{"compound": "CdZnSi₂O₆", "space_group": "R3", "method": "AM05", "calculated band gap [eV]": 3.05}
{"compound": "Sc₂InAlO₆", "space_group": "R3", "system": "under biaxial strain of +2% in the (0001) plane", "method": "DFT-HSE06", "calculated band gap [eV]": 5.22}